DFT results

Compound  Symmetry  Case  Method  Remark  Result
polar o-HfO₂ with 6.25% of the cations replaced by Dy and 1.56% of the O sites left vacant as compensation  -  relaxed lattice parameters and positions (zero stress), one Hf₃₀Dy₂O₆₃ SQS, no configurational averaging  r2SCAN+rVV10  -  ρ 10.358 g cm⁻³; effective polar-mode frequency 304 cm^-1
wurtzite AlN alloyed with Ca and Si at 16.7% and 16.7% of the cation sites, respectively  -  relaxed lattice parameters and positions (zero stress), one Al₃₂Ca₈Si₈N₄₈ SQS, no configurational averaging  HSE06  -  static dielectric constant perpendicular to c at fixed strain 8.99; static dielectric constant along c at fixed strain 11.45
clean (1̄11) facet of m-HfO₂  -  reaction Hf* + CH3OH(g) → Hf(OCH3)* + H* (on O) at a top Hf atom (originally bonded to 6 O), surface area of 1.31 nm² per cell  r2SCAN+rVV10  not checked against measurements  reaction energy ΔE for taking up the ligand -1.84 eV
4H-SiC  P63mc  interstitial C, 4H polytype, charge +2, on the C site with 4 Si at 1.89 Å  r2SCAN  such values missed their lab check; the frozen core may make Si's shifts 10 to 20% too large  Si 2p binding-energy shift from the defect-free crystal in the initial-state approximation (average of 2 atoms 1.9 Å from the defect center) 1.27 eV; Si 2p binding-energy shift from the defect-free crystal in the initial-state approximation (average of 2 atoms 2.6 Å from the defect center) 1.23 eV; Si 2p binding-energy shift from the defect-free crystal in the initial-state approximation (average of 2 atoms 3.1 Å from the defect center) 0.74 eV